Computed values

HSE06-D3(BJ)//r2SCAN+rVV10 gives the reaction [C4H10O3P]H* + Hf(MeCp)2Me(OMe) → [C4H10O3P]Hf(MeCp)2(OMe)* + CH4 (Hf(MeCp)2Me(OMe) = methoxo(methyl)bis(methylcyclopentadienyl)hafnium) at a full inhibitor layer of butylphosphonic acid (bound by BuPO3H2 + OH* → PC4H10O3* + H2O; 3.3 per nm²) on amorphous HfO2 with 6.7×10¹⁴ OH/cm² (simulation cell cross-section 1.19 nm²) (remark: not checked against measurements; one patch of a glass that a learned potential made; other bonds change too) a reaction energy before product desorption, relative to the separated reactants of -1.18 eV and a reaction energy from the separated reactants to the separated products of -1.97 eV.
r2SCAN+rVV10 predicts that the reaction Ru(tmm)(CO)3 → Ru(tmm)(CO)2* + CO* (Ru(tmm)(CO)3 = tricarbonyl(trimethylenemethane)ruthenium) at a full inhibitor layer of hexanethiol (bound by HexSH → C6H13S* + ½ H2; 5.6 per nm²), less one molecule per cell, on bare TiN(100) (1.78 nm² cell) (remark: not checked against measurements) has a reaction energy before product desorption, relative to the separated reactants of 1.60 eV.
r2SCAN+rVV10//rev-vdW-DF2 gives the reaction cyclo[CH(SiI)CHCHCHCH]* → (Cp)* + SiI* on Si-terminated MnP-type RhSi(011) (axes b < a < c) (remark: not checked against measurements) a ΔE_rxn (species adsorbed separately) of 0.73 eV.
rev-vdW-DF2//r2SCAN+rVV10 gives the reaction MoO2Cl2 → MoO2Cl* + Cl* at a full inhibitor layer of butylphosphonic acid (bound by BuPO3H2 → PC4H10O3* + ½ H2; 5.9 per nm²), less one molecule per cell, on Mo(110) (clean surface) (simulation cell cross-section 1.54 nm²) (remark: not checked against measurements; its electronic state is in doubt; other bonds change too; the reference layer relaxed to a lower form) a reaction energy before product desorption, relative to the separated reactants of -0.83 eV.
HSE06-D3(BJ)//r2SCAN+rVV10 predicts that the etch step (*Ge)SiF3 + F2(g) → *GeF + SiF4(g) (F2 breaking the last Si-Ge back bond; once the site has reacted with 2 F2) on Si0.5Ge0.5(100)-(2×1) with one F per dimer atom (reactant-state bonds at one Si centre: r(Si–F) = 1.56/1.59/1.59 Å, r(Si–Ge) = 2.36 Å, cell area = 1.22 nm²) (remark: not checked against measurements; one random arrangement of the alloy) has a reaction energy from the separated reactants to the separated products of -6.68 eV.
r2SCAN+rVV10//rev-vdW-DF2 gives (CH3)3CNH2(ads) → CH3C(CH2)(CH3)NH2(ads) + H(ads) on the Ru(0001) surface (remark: not checked against measurements) a ΔE_rxn (species adsorbed separately) of -0.42 eV.
RPBE//r2SCAN+rVV10 gives the reaction SiH2(g) → SiH2* (addition to dangling bonds; the Si atom bridges the two sites) at two neighbouring atoms of a step's edge (bare C and bare C) on 4H-polytype SiC, (0001) surface with bilayer steps, remaining dangling bonds terminated by H (periodic surface cell, 2.62 nm²) (remark: not checked against measurements; a structure isn't fully relaxed) an energy of reaction, from isolated reactants to product of -3.54 eV.
rev-vdW-DF2 predicts that the reaction MoH2Cp2* → MoH2(Cp)* + (Cp)* on Mo/N-terminated β-Mo2N(001) (remark: this method puts whole depositions too far uphill) has a ΔE_rxn (species adsorbed separately) of -0.38 eV.